{"compound": "BaSr2Ti3O9", "space_group": "P-3m1, #164", "method": "r2SCAN", "CBM effective mass [m_0]": 0.62}
{"compound": "PdNi5Te6Se2", "space_group": "R3m, #160", "system": "under 2 GPa", "method": "PBEsol+DMFT", "largest local d moment surviving at long times in the paramagnet [μ_B]": 0.119, "max. instantaneous d moment [μ_B]": 1.036, "quasiparticle mass renormalization": 1.224}
{"compound": "Cd2STe", "space_group": "Amm2", "method": "r²SCAN+rVV10", "cell volume per atom [Å3/atom]": 26.0}
{"compound": "Al2Se3", "space_group": "Pna21", "system": "at 6 GPa", "method": "PBEsol", "remark": "doubtful", "CBM effective mass [m_0]": 0.37}